DFT results

r2SCAN predicts that Sr2CaAu4Ga3 in P-4m2 has a Pugh's ratio B/G of 3.44.